Compound; Symmetry; System; Theory; N(E) within ~0.4 eV of E_F [states/eV per atom]
Sr2ScIr4Ge3; P-4m2; -; DFT-LDA; 0.464
trigonal zirconium gallium carbide Zr10Ga6C; P-31m, No. 162; Ti_Zr center (site 3 of 3), x_Ti = 5%; GGA-PBEsol; 0.837
HfTaV2Ge2; P4mm; neutral Ta vacancy, 24-atom cell; v2-sregTM; 0.545
Y6Ni2Li3CuAl6; P-6; -; optPBE-vdW; 0.807